Simulation summary

Task: estimate the r2SCAN result for AgWZr in P4/nmm (remark: doubtful).
Answer: intrinsic resistivity at 300 K 24.5 μΩ cm

Task: estimate the MACE-MPA-0 (machine-learned potential) result for ZnHg₂BeTe₄ in Pmm2 (remark: without LO-TO splitting).
Answer: top zone-centre optical mode 426 cm^-1